Calculated properties

Crystal  Space group  Method  Effective mass of electrons [m_0]
KAg<sub>2</sub>BiCl<sub>6</sub>  R3  r2SCAN+rVV10  1.40
Sr<sub>3</sub>ZrTi<sub>2</sub>O<sub>9</sub>  C2/m  r2SCAN  0.80
Na<sub>2</sub>Rh<sub>2</sub>TiO<sub>6</sub>  C2/m  r2SCAN  3.40
Rb3LuF6  C2/m  r2SCAN  0.54
AgScSnSeS<sub>2</sub>  Cmcm  r2SCAN  0.52
CsNpSnSe3  P21/m  r2SCAN+rVV10  0.44
NaCdSe  P-1  r2SCAN+rVV10  0.43
Rb<sub>8</sub>As<sub>2</sub>Se  Immm  r2SCAN+rVV10  0.22
BiSeBr (bismuth selenobromide)  Pnma  r2SCAN+rVV10  0.37
NH4FeCl4  I41/a  r2SCAN+U+rVV10  38.00
C9H20LiN3O2S  P-1  r2SCAN+rVV10  27.00
C12H22Se2Si2  P-1  r2SCAN+rVV10  8.00
Cs<sub>2</sub>Fe<sub>2</sub>Br<sub>7</sub>  Cm  r2SCAN+U+rVV10  12.00
C<sub>8</sub>H<sub>18</sub>N<sub>3</sub>S<sub>3</sub>V  P2<sub>1</sub>  r2SCAN+rVV10  17.00
Rb<sub>2</sub>Pb<sub>2</sub>Te<sub>2</sub>Se  C2/m  r2SCAN+rVV10  0.62
Ba<sub>2</sub>AgCuSe<sub>2</sub>F<sub>2</sub>  P-4m2  r2SCAN  0.35